Calculated properties

Within HSE, Ta_Hf–N_i in monoclinic hafnia (charge -3, spin 1/2, about C1 symmetry, nucleus: Hf with 7 O at 2.04 to 2.24 Å, 3.48 Å from the atom with the most spin) (remark: hardly checked against measurements for such a metal; the isotropic part lacks core polarization) is found to have a Hf-177 isotropic HFCC of 10.0 MHz and an axial part (A∥ − A_iso)/2 of the ¹⁷⁷Hf hyperfine tensor of -0.29 MHz.